compound & system & method & remark & result \\
\hline
amorphous Ga$_{2}$O$_{3}$ & O atom (bonded to 3 Ga at 1.85 to 1.92 Å) (the lower in coupling of 2 such), quenched structure 2, no defects & r2SCAN meta-GGA & such values missed their lab check; a learned potential made the glass & nuclear quadrupole coupling constant C_Q of ¹⁷O 5.62 MHz; quadrupole asymmetry parameter η 0.39 \\
the reaction CH3C(C)NC(CH3)NC(CH2)CH2* → CH3C(N)NC(CH2)CH2* + CH3CC* on Cu(111) & - & harmonic transition-state theory on optB88-vdW//rev-vdW-DF2 & the same calculation in rev-vdW-DF2 missed its lab check on barriers & log10(k$_{1}$/s⁻¹), forward step, T = 200 °C 3.6; log10(k$_{1}$/s⁻¹), forward step, T = 300 °C 5.3; log10(k$_{1}$/s⁻¹), forward step, T = 400 °C 6.6; common logarithm of the rate constant of the back reaction in s⁻¹ per site, at 300 °C and unit coverages 4.1 \\